Calculated properties

## Ge3Si (P-6m2), -1% uniaxial strain along [0001]
PBEsol results
atomic volume: 22.0 A^3/atom

## Bi2ScLuO6 (P3m1)
SevenNet-l3i5 (machine-learned potential) results
atomic volume: 13.9 A^3/atom